DFT results

NiCu (I41/amd), (001) surface, 15.7 Å film / HLE17 (remark: doubtful) / workfunction: 5.14 eV
monoclinic CrRu2 (C2/m), (100) surface plane, film thickness 9.3 Å / HSEsol / workfunction: 4.44 eV
monoclinic AgBi2F8 (C2/m), (110) surface plane, film thickness 10.5 Å / GAM / workfunction: 6.81 eV
monoclinic La4BBrCl4 (C2/m), (010) surface plane, film thickness 8.2 Å / HSE06 / workfunction: 2.10 eV
tetragonal Fe5Pt4Pd (P4/mmm), (101) surface plane, film thickness 10.6 Å / HSE06 / workfunction: 4.53 eV
tetragonal ScRu4Sn3 (I4/mmm), (100) surface plane, film thickness 9.0 Å / r2SCAN / workfunction: 4.52 eV
Lu2PbCl2 (R-3m), sheet, 1 layer / TM / workfunction: 3.48 eV
orthorhombic Hf4CN (Cmmm), (010) surface plane, film thickness 15.1 Å / PBEsol / workfunction: 3.48 eV
monoclinic Fe3Si4 (C2/m), (010) surface plane, film thickness 9.0 Å / LDA (remark: doubtful) / workfunction: 4.91 eV
tetragonal SrRhCoSi2 (I-4m2), (100) surface plane, film thickness 8.0 Å / HSE06 / workfunction: 3.84 eV
tetragonal Rh5Cu (P4/mmm), (101) surface plane, film thickness 5.2 Å / r2SCAN / workfunction: 4.78 eV
orthorhombic HfNb2IrO8 (Cmmm), (010) surface plane, film thickness 10.2 Å / vdW-DF2 (remark: doubtful: the run may have ended in a false, metastable or unconverged electronic or spin state) / workfunction: 4.80 eV
trigonal Hf2Ni3CuAl2 (P3m1), (11-20) surface plane, film thickness 10.2 Å / r2SCAN / workfunction: 4.48 eV
LuMn2Ge2 (I4/mmm), (100) surface, 5.8 Å film / r2SCAN (remark: doubtful) / workfunction: 4.41 eV
TiRhPtAu (I-4m2), (100) surface, 5.9 Å film / r2SCAN+SOC / workfunction: 4.69 eV
Hf2RuSi2 (P4/mbm), (100) surface, 18.8 Å film / HSE06 / workfunction: 4.16 eV